Simulation summary

r2SCAN meta-GGA run on monoclinic Ti2ZrO [Cc] finished: magnetic moment = 0.00 μ_B/atom
r2SCAN meta-GGA run on monoclinic Mn3NbHf2 [P21/m] finished: magnetic moment = 0.00 μ_B/atom
r2SCAN meta-GGA run on orthorhombic Zr4YN6 [Cmcm] finished: magnetic moment = 0.00 μ_B/atom
HSE06 hybrid DFT run on CuGeAsS [R3m] finished: magnetic moment = 0.00 μ_B/atom
r2SCAN meta-GGA run on monoclinic In2Fe8Si [C2/m] finished: magnetic moment = 1.87 μ_B/atom
r2SCAN meta-GGA run on AgBSe2 [I-42d] finished: magnetic moment = 0.00 μ_B/atom
GGA-PBEsol run on hexagonal Ca3N [P63/mcm] finished: magnetic moment = 0.00 μ_B/atom
r2SCAN meta-GGA run on cubic Sc2O3 [Ia-3] finished: magnetic moment = 0.00 μ_B/atom
r2SCAN meta-GGA run on cubic PdAsS [P213] finished: magnetic moment = 0.00 μ_B/atom
r2SCAN meta-GGA run on Sr3CrN3 [P63/m] finished: magnetic moment = 0.00 μ_B/atom
r²SCAN+rVV10 run on Er4Sb3 [I-43d] (remark: 4f moments left out; the magnetic order is undecided) finished: magnetic moment = 0.11 μ_B/atom
r2SCAN meta-GGA run on TbMnSi [P4/nmm] (remark: 4f moments left out) finished: magnetic moment = 0.00 μ_B/atom
r²SCAN+rVV10 run on orthorhombic Mg2BaSe3 [Immm] finished: magnetic moment = 0.00 μ_B/atom
r2SCAN meta-GGA run on Zn2(BO3)(OH) [P21] finished: magnetic moment = 0.00 μ_B/atom
r²SCAN+rVV10 run on rhombohedral InScF6 [R-3] finished: magnetic moment = 0.00 μ_B/atom
r²SCAN+rVV10 run on monoclinic GaCuTeS [Cc] finished: magnetic moment = 0.00 μ_B/atom
GGA-PBEsol run on cubic InZnAg3 [P213] finished: magnetic moment = 0.00 μ_B/atom
r2SCAN meta-GGA run on Mg6N3I2Br [P-3m1] finished: magnetic moment = 0.00 μ_B/atom
r2SCAN meta-GGA run on Sc5Zr5Ga6 [Amm2] finished: magnetic moment = 0.00 μ_B/atom
r2SCAN meta-GGA run on B2 ZnAg finished: magnetic moment = 0.00 μ_B/atom
r2SCAN meta-GGA run on Er2Ti2O5S2 [I4/mmm] (remark: 4f moments left out) finished: magnetic moment = 0.00 μ_B/atom
HSE06 hybrid DFT run on orthorhombic Nb2MgO6 [Pbcn] finished: magnetic moment = 0.00 μ_B/atom
r²SCAN+rVV10 run on Na5Ge2 [R-3m] finished: magnetic moment = 0.00 μ_B/atom
r2SCAN meta-GGA run on triclinic Al2CaSi6O16 [P1] finished: magnetic moment = 0.00 μ_B/atom